Simulation summary

r2SCAN+D3(BJ) run on ScAgGa (P6̄2m) finished: volume = 17.9 Å³/atom
GGA-PBEsol run on Hf5Ga (Cmmm) finished: density of states within about 0.2 eV of the Fermi level = 1.008 states/eV per atom, shear modulus (Hill average) = 44.18 GPa, Young's modulus (Hill average) = 117.4 GPa, Poisson's ratio (Hill average) = 0.329, longitudinal speed of sound in a polycrystal = 3.615 km/s, transverse speed of sound in a polycrystal = 1.826 km/s
DFT-LDA run on ScZrGa₄ (F4̄3m), W_Zr, 1 in every 4 substituted finished: density of states within about 0.4 eV of the Fermi level = 0.387 states/eV per atom
GGA-PBEsol run on (100) Y₄Ru₃Ni surface (I4/mmm), 9.5 Å thick layer finished: density of states within about 0.2 eV of the Fermi level = 0.869 states/eV per atom
HSE run on Mo2SeTe3, sheet (remark: doubtful) finished: work function = 4.35 eV
rVV10 run on HfVS₂Se₂ (C2/m) finished: volume = 21.8 Å³/atom
GGA-PBEsol run on Hf₃ZrO (Pm3̄m), N_O, N doping level: 25% finished: density of states within about 0.4 eV of the Fermi level = 0.738 states/eV per atom
GGA-PBEsol run on Cs₂RbAlCl₆ (Fm3̄m), neutral Clᵢ, supercell of 30 atoms finished: net spin moment of the cell = 1 μB, largest spin moment on one atom = 0.485 μB
GGA-PBEsol run on Ba3Ge4 (Immm), (100) surface, 10.6 Å film finished: surface energy = 0.49 J/m2
AM05 run on AgSn₂GeAs₄ (I4̄2m), neutral Ge_Sn, supercell of 32 atoms finished: density of states within about 0.4 eV of the Fermi level = 0.331 states/eV per atom
rVV10 run on NbSe₂IBr (P1̄), freestanding sheet, 1L (remark: doubtful) finished: hole mass (harmonic mean over directions) = 1.509 m_e
HSE run on Al8N2P4SbAs (Fmm2) (remark: doubtful: it includes the strain energy of another functional's geometry) finished: energy of mixing from Al4NP2Sb and Al4NP2As in the Pmm2 structure = 5.087 meV/atom
r2SCAN+D3(BJ) run on TiPtS₃Te (P3m1), As_S (site 3 of 3), As doping level: 16.7% finished: lattice constant a = 3.566 Å, lattice constant c = 11.42 Å, mean distance from the doped site to its 3 nearest neighbours = 2.451 Å, change in volume per atom = -0.028 %
r²SCAN run on IrBiSb (P21/c), (100) surface, 12.2 Å film finished: surface energy = 0.90 J/m2
HSE run on LiCaCoH₆, film, in (110) orientation,, ca. 9 Å thick, outermost hydrogen exchanged for chlorine (remark: doubtful: this k-mesh is coarse for a metal) finished: work function = 4.30 eV
GGA-PBEsol run on PuFe₃B₂ (P6/mmm) (remark: doubtful) finished: lattice constant a = 5.101 Å, lattice constant c = 2.781 Å